Computed values

With r²SCAN+rVV10, we obtain for CaTiO3 (001) (Pnma) deposited on K2Se (110) (Fm-3m) a work of separation of 0.764 J/m², a shortest distance across of 2.69 Å and an interface dipole of 1.18 eV.
With r²SCAN+rVV10, we obtain for Mg2Sn (111) (Fm-3m) deposited on Ba2ZnN2 (101) (I4/mmm), coincidence cell 2 a work of separation of 1.39 J/m², a shortest distance across of 2.03 Å and an interface dipole of 2.43 eV.